Simulation summary

| Compound | Symmetry | Case | Method | Remark | top zone-centre optical mode [cm^-1] |
|---|---|---|---|---|---|
| A15 Mo<sub>3</sub>Sn | - | biaxial ε<sub>∥</sub> = -3%, (001) plane | r2SCAN meta-GGA | without LO-TO splitting | 276 |
| rhombohedral Pb<sub>3</sub>CdS<sub>2</sub>Se<sub>2</sub> | R3m, #160 | [11-20], [1-100] shear strain component = +2.4% | DFT (PBEsol) | without LO-TO splitting | 229 |
| WAs2 | C2/m | +1.2% biaxial strain in the (010) plane | PET-OMat-S (machine-learned potential) | without LO-TO splitting | 283 |
| gamma TiAl | - | - | r2SCAN meta-GGA | without LO-TO splitting | 314 |
| rhombohedral SrAlB<sub>2</sub>O<sub>6</sub> | R-3, #148 | - | MACE-MPA-0 (machine-learned potential) | without LO-TO splitting | 1099 |
| orthorhombic In<sub>5</sub>GaP<sub>4</sub>Sb<sub>2</sub> | C222, #21 | +1% uniaxial deformation along [010] | HSE06 hybrid DFT | without LO-TO splitting | 331 |
| rhombohedral CaZrBi<sub>2</sub> | R-3m, #166 | -1.2% uniaxial deformation along [1-100] | DFT (PBEsol) | without LO-TO splitting | 184 |
| tetragonal ordered In<sub>0.25</sub>Ga<sub>0.5</sub>Al<sub>0.25</sub>Sb | I-4, #82 | - | r2SCAN meta-GGA | without LO-TO splitting | 301 |
| orthorhombic Ti<sub>3</sub>Co | Immm, #71 | - | r2SCAN meta-GGA | without LO-TO splitting | 310 |
| orthorhombic Ca<sub>2</sub>SiO<sub>4</sub> | Fddd, #70 | - | DFT (PBEsol) | without LO-TO splitting | 909 |
| orthorhombic ordered Si<sub>0.5</sub>Ge<sub>0.125</sub>Sn<sub>0.375</sub> | Pmm2, #25 | biaxial ε<sub>∥</sub> = -0.8%, (010) plane | HSE06 hybrid DFT | without LO-TO splitting | 444 |
| monoclinic ordered Si<sub>1.5</sub>Ge<sub>0.5</sub>C<sub>3</sub> | Cm, #8 | biaxial ε<sub>∥</sub> = -1.5%, (100) plane | HSE06 hybrid DFT | without LO-TO splitting | 1016 |